DFT-LDA predicts that MgCd3S2Se2 (space group Amm2) has a ΔE_f of -0.81 eV atom⁻¹. MACE-MPA-0 (machine-learned potential) predicts that ordered Ga₀.₄Al₀.₆P (space group Imm2, no. 44) has a ΔE_f of -0.55 eV atom⁻¹. GGA-PBEsol gives CdCsSb (space group P4/nmm, no. 129) a ΔE_f of -0.41 eV atom⁻¹. MACE-MPA-0 (machine-learned potential) gives BaSbPO₂ (space group P4/mmm, no. 123) a ΔE_f of -1.24 eV atom⁻¹. AM05 predicts that CSi3O8 (space group P3m1) has a ΔE_f of -2.12 eV atom⁻¹. GGA-PBE gives VZrHf₂O₈ (space group Pmm2, no. 25) a ΔE_f of -3.04 eV atom⁻¹. MACE-MPA-0 (machine-learned potential) predicts that ordered Sr₀.₅Ca₀.₅TiO₃ (space group R3m, no. 160) has a ΔE_f of -3.27 eV atom⁻¹. r²SCAN gives normal spinel iron orthotitanate (remark: doubtful: it includes the strain energy of another functional's geometry) a ΔE_f of -2.19 eV atom⁻¹. When Fe2TiO4 (Fd-3m) is measured, the formation enthalpy is -1501.2 kJ/mol (spinel, 298 K). GGA-PBE gives a sheet of BiSnSbSe₄ a ΔE_f of -0.35 eV atom⁻¹. MACE-MPA-0 (machine-learned potential) gives LaYAu2Bi4 (space group P4mm) a ΔE_f of -0.60 eV atom⁻¹. WC predicts that ordered PbGe₀.₅Si₀.₅ (space group C2/m, no. 12) (remark: doubtful: it includes the strain energy of another functional's geometry) has a ΔE_f of 0.31 eV atom⁻¹. PBE+U gives Eu2Ru5Ga9 (space group I4/mmm) a ΔE_f of -0.37 eV atom⁻¹. PET-OMat-S (machine-learned potential) predicts that ZnHgCdSe₃ (space group P3m1, no. 156) has a ΔE_f of -0.48 eV atom⁻¹. PBE+D3(BJ) gives B₄N₃Sb (space group Pmm2, no. 25) a ΔE_f of 0.12 eV atom⁻¹. PET-OMAD-S (machine-learned potential) predicts that PbMgSSe (space group R3m) has a ΔE_f of -0.78 eV atom⁻¹. r²SCAN gives Si₂ZrO₆ (space group Immm, no. 71) a ΔE_f of -2.41 eV atom⁻¹. r²SCAN gives rock-salt lanthanum nitride (space group Fm3̄m, no. 225) a ΔE_f of -1.59 eV atom⁻¹. Experimentally, it has a formation enthalpy of -72 kcal/mol (NaCl type). r²SCAN predicts that Al₄NPSb₂ (space group R3m, no. 160) has a ΔE_f of -0.24 eV atom⁻¹. PET-OMAD-S+D3(BJ) (machine-learned potential) predicts that Hg7S4Se3 (space group R3m) has a ΔE_f of -0.18 eV atom⁻¹. GGA-PBEsol gives ordered Sc₀.₅In₀.₅N (space group P3m1, no. 156) a ΔE_f of -0.87 eV atom⁻¹. PET-MAD-S 1.6 (machine-learned potential) gives AlScYN₃ (space group P3m1, no. 156) a ΔE_f of -1.74 eV atom⁻¹. DFT-LDA gives Ti₂Hf₂C₃N (space group R3m, no. 160) a ΔE_f of -1.27 eV atom⁻¹. PET-OMAD-S (machine-learned potential) gives ordered AlSb₀.₂₅As₀.₇₅ (space group P4̄3m, no. 215) a ΔE_f of -0.33 eV atom⁻¹. GGA-PBEsol predicts that TiTa (space group R-3m) (remark: doubtful: it includes the strain energy of another functional's geometry) has a ΔE_f of 0.16 eV atom⁻¹.